DFT results

Cd$_{2}$OS in P3m1 | MGGAC | calculated gap between filled and empty levels 0.168 eV
In$_{7}$P$_{6}$As in P1, silicon substituting for phosphorus (Si$_{P}$) (site 1 of 3), 1 of 18 replaced | r2SCAN meta-GGA | calculated widest gap near the Fermi level 0.800 eV | calculated gap between filled and empty levels 0.000 eV
La$_{3}$Ag$_{5}$Zn$_{6}$ in C2/m, neutral silver-on-lanthanum antisite (Ag$_{La}$) (17-fold site), 28-atom supercell | DFT-LDA | density of states within about 0.4 eV of the Fermi level 0.525 states/eV per atom
ZrIr$_{2}$Cu in P4/mmm | DFT (PBEsol) | bulk modulus 242 GPa
Zr$_{2}$Ti$_{2}$NbN$_{5}$ in R3m, neutral zirconium vacancy (V$_{Zr}$) (site 2 of 2), 40-atom supercell | r2SCAN meta-GGA (remark: doubtful: the cells may differ in a second way, such as a distortion that only some of them made, so their differences needn't come from the stated change) | largest shift of a host atom 0.123 Å
Mg$_{2}$Pd(101) surface in I4/mcm, 4.2 Å slab | r2SCAN meta-GGA | calculated band gap 0.0 eV
PdAu2In in P4/mmm, neutral In vacancy, 32-atom cell, from the pure elements | PET-MAD-S 1.6 (machine-learned potential) | formation energy 1.3 eV
Ta$_{2}$MoPd in P4/mmm | DFT (PBEsol) | density of states within about 0.2 eV of the Fermi level 0.813 states/eV per atom | mean Fermi velocity 4.291 10⁵ m/s | shear modulus (Hill average) 75.59 GPa | Young's modulus (Hill average) 204.5 GPa | elastic constant C11 345.3 GPa | elastic constant C12 189.8 GPa